bare Pt(111), surface Pt atom (bonded to 9 Pt, and to Si of the adsorbate; 0.1 Å above the adsorbate-free surface's top heavy atom) beside reacted Si2H6 (split into 2 × SiH (on Pt) and 4 × H (on Pt)), coverage 0.94 per nm²
functional: PBEsol ΔSCF on r²SCAN+rVV10 geometries
remark: its lab check passed, but had no case like this; other products may be lower
Pt 4f7/2 core-level binding energy relative to EF (calibrated against one experimental peak): 71.39 eV
binding energy offset of the platinum 4f7/2 photoemission peak from the substrate's own peak: 0.32 eV